DFT results

Crystal; System; Theory; Length of the defect's H-S bond [Å]
2H-WS2; molybdenum-hydrogen pair (Mo_{W}–H_{i}), 2H structure with measured lattice constants, Cs-symmetric defect in charge state -1; DFT-PBEsol; 1.513